DFT results

Calculations on an interstitial Cu atom in monoclinic HfO2 [P21/c, monoclinic] (charge 0, spin 1/2, about C1 symmetry, nucleus: Hf with 7 O at 2.08 to 2.26 Å and 1 Cu at 2.70 Å, 2.7 Å from the atom with the most spin) with r²SCAN on HSE06 geometries (remark: hardly checked against measurements for such a metal; this charge is never the stable one; the orbital term is left out, and may be large; the isotropic part lacks core polarization) yield an isotropic ¹⁷⁷Hf hyperfine coupling a of -6.55 MHz and an axial ¹⁷⁷Hf hyperfine coupling b (A∥ = a + 2b) of 3.41 MHz.